With r2SCAN with independent particles and HSE06's gap, at 589 nm, we obtain for SnCdSCl2 (space group Cmcm) (gap: HSE06, wavelength: 589, thickness: 500) a real part of the refractive index at 589 nm (provided the direct gap exceeds the photon energy) of 2.33 and a double refraction at 589 nm (if that is longer than the direct-gap wavelength) of 0.098.
Calculations on Pb(SCN)2 (space group C2/c) (gap: own, wavelength: 589, thickness: 500) with r2SCAN with independent particles and r2SCAN's gap, at 589 nm yield a real part of the refractive index at 589 nm (provided the direct gap exceeds the photon energy) of 2.56 and a double refraction at 589 nm (if that is longer than the direct-gap wavelength) of 0.841.
Calculations on ZnBa2O2Br2 (space group C2/m) (gap: HSE06, wavelength: 589, thickness: 500) with r2SCAN+rVV10 with independent particles and HSE06's gap, at 589 nm yield a real part of the refractive index at 589 nm (provided the direct gap exceeds the photon energy) of 1.92 and a double refraction at 589 nm (if that is longer than the direct-gap wavelength) of 0.028.
Calculations on SrSeBr (space group P21/c) (gap: HSE06, wavelength: 589, thickness: 500) with r2SCAN with independent particles and HSE06's gap, at 589 nm yield a real part of the refractive index at 589 nm (provided the direct gap exceeds the photon energy) of 2.57 and a double refraction at 589 nm (if that is longer than the direct-gap wavelength) of 0.891.
With r2SCAN+rVV10 with independent particles and HSE06's gap, at 589 nm, we obtain for AlLiCs2Cl6 (space group Fm-3m) (gap: HSE06, wavelength: 589, thickness: 500) a real part of the refractive index at 589 nm (provided the direct gap exceeds the photon energy) of 1.77 and a double refraction at 589 nm (if that is longer than the direct-gap wavelength) of 0.000.
With r2SCAN with independent particles and HSE06's gap, at 589 nm, we obtain for LuCsO2 (space group I-42d) (gap: HSE06, wavelength: 589, thickness: 500) a real part of the refractive index at 589 nm (provided the direct gap exceeds the photon energy) of 1.81 and a double refraction at 589 nm (if that is longer than the direct-gap wavelength) of 0.019.
Calculations on BeLi2O2 (space group P-3m1) (gap: HSE06, wavelength: 589, thickness: 500) with r2SCAN+rVV10 with independent particles and HSE06's gap, at 589 nm yield a real part of the refractive index at 589 nm (provided the direct gap exceeds the photon energy) of 1.75 and a double refraction at 589 nm (if that is longer than the direct-gap wavelength) of 0.030.
Calculations on CsIO3 (space group R3m) (gap: HSE06, wavelength: 589, thickness: 500) with r2SCAN+rVV10 with independent particles and HSE06's gap, at 589 nm yield a real part of the refractive index at 589 nm (provided the direct gap exceeds the photon energy) of 1.94 and a double refraction at 589 nm (if that is longer than the direct-gap wavelength) of 0.192.
With r2SCAN with independent particles and HSE06's gap, at 589 nm, we obtain for Ge2SiC3 (space group Cmc21) (gap: HSE06, wavelength: 589, thickness: 500) a real part of the refractive index at 589 nm (provided the direct gap exceeds the photon energy) of 2.71 and a double refraction at 589 nm (if that is longer than the direct-gap wavelength) of 0.048.
Calculations on TiOBr2 (space group Imm2) (gap: HSE06, wavelength: 589, thickness: 500) with r2SCAN with independent particles and HSE06's gap, at 589 nm yield a real part of the refractive index at 589 nm (provided the direct gap exceeds the photon energy) of 2.30 and a double refraction at 589 nm (if that is longer than the direct-gap wavelength) of 0.221.
With r2SCAN with independent particles and HSE06's gap, at 589 nm, we obtain for MgCdO2 (space group Fd-3m) (gap: HSE06, wavelength: 589, thickness: 500) a real part of the refractive index at 589 nm (provided the direct gap exceeds the photon energy) of 2.03 and a double refraction at 589 nm (if that is longer than the direct-gap wavelength) of 0.000.
With r2SCAN with independent particles and HSE06's gap, at 589 nm, we obtain for AlHS2 (space group Cc) (gap: HSE06, wavelength: 589, thickness: 500) a real part of the refractive index at 589 nm (provided the direct gap exceeds the photon energy) of 2.08 and a double refraction at 589 nm (if that is longer than the direct-gap wavelength) of 0.129.
Calculations on MoZnBa2O6 (space group Fm-3m) (gap: HSE06, wavelength: 589, thickness: 500) with r2SCAN with independent particles and HSE06's gap, at 589 nm yield a real part of the refractive index at 589 nm (provided the direct gap exceeds the photon energy) of 2.34 and a double refraction at 589 nm (if that is longer than the direct-gap wavelength) of 0.000.
Calculations on TiRb2O3 (space group Cmcm) (gap: HSE06, wavelength: 589, thickness: 500) with r2SCAN with independent particles and HSE06's gap, at 589 nm yield a real part of the refractive index at 589 nm (provided the direct gap exceeds the photon energy) of 1.83 and a double refraction at 589 nm (if that is longer than the direct-gap wavelength) of 0.064.
Calculations on Cu2SrO2 (space group I41/amd) (gap: HSE06, wavelength: 589, thickness: 500) with r2SCAN with independent particles and HSE06's gap, at 589 nm yield a real part of the refractive index at 589 nm (provided the direct gap exceeds the photon energy) of 2.35 and a double refraction at 589 nm (if that is longer than the direct-gap wavelength) of 0.078.
With r2SCAN with independent particles and HSE06's gap, at 589 nm, we obtain for SrHgS4C4N4 (space group I222) (gap: HSE06, wavelength: 589, thickness: 500) a real part of the refractive index at 589 nm (provided the direct gap exceeds the photon energy) of 2.02 and a double refraction at 589 nm (if that is longer than the direct-gap wavelength) of 0.600.